r2SCAN predicts that TiFe14Al (Cmmm) has a cell volume per atom of 12.0 Å3/atom.
r2SCAN predicts that RbCrV2O7 (P2/c) has a modulus of rigidity (G) of 44 GPa and a modulus of elasticity of 109 GPa.
r2SCAN gives FeCo3B4 (Pm) a modulus of rigidity (G) of 157 GPa and a modulus of elasticity of 399 GPa.
r2SCAN predicts that LiCaP (Pnma) has a modulus of rigidity (G) of 40 GPa and a modulus of elasticity of 95 GPa.
r2SCAN gives Mn11Pd21 (P4/mmm) a magnetization M of 0.66 μ_B/atom.
r²SCAN+U predicts that Ge2Mo2O7 (C2/m) has a magnetization M of 0.00 μ_B/atom.
r2SCAN predicts that NiCu7 (Fm-3m) has a density of 9.27 g/cm^3, an E_hull (compound itself excluded from the hull) of 6 meV/atom, an atomization energy per atom of 3.98 eV/atom and an electronic DOS g(EF) of 0.30 per eV per atom.
spin-polarised G0W0 from HSE06 gives Ti2VO4 (Fdd2) a height of the lowest empty d state above the conduction band bottom from one-shot GW on top of HSE06 of 0.00 eV.
AFQMC on cohesion (with the RPA's size correction) gives CaIrO3-type Al2O3 an AFQMC cohesive energy of 6.15 eV/atom and a fraction of the cohesive energy due to electron correlation of 32 %. In experiments on Al2O3 (phase not stated), the cohesive energy is 6.389 eV per atom (atomization enthalpy at 298 K, thermochemical cycle).
r²SCAN, harmonic predicts that Zr3Cu4Ge4 (Immm) has a lowest zone-centre optical mode frequency calculated with r2SCAN (negative if imaginary) of 40 cm-1, a frequency of the top phonon branch at Γ at the r2SCAN level, ignoring LO-TO splitting of 270 cm-1, a lowest phonon frequency at cell-doubling wave vectors from r2SCAN (negative values denote imaginary modes) of -38 cm-1, a largest imaginary phonon frequency (r2SCAN, given as negative, 0 if none) of -38 cm-1 and a highest r2SCAN phonon frequency of 284 cm-1.
PBEsol+DMFT at 600 K with a fixed double counting, paramagnetic predicts that FeCo4Ga (C2/m) has a band gap of the paramagnetic state from DMFT of 0.0 eV, a largest single-axis instantaneous local moment from dynamical mean-field theory of 2.68 Bohr magnetons and a maximum persistent local magnetic moment along one axis in the paramagnetic state (DMFT) of 2.41 Bohr magnetons.
r²SCAN's harmonic phonons predicts that ordered MgSe0.5S0.5 (P-4m2) has a fixed-lattice zero-point renormalisation (ZPR) of the bandgap using r2SCAN phonons of -210 meV and a vibrational correction to Eg at 300 K and fixed lattice constants from r2SCAN lattice dynamics of -389 meV.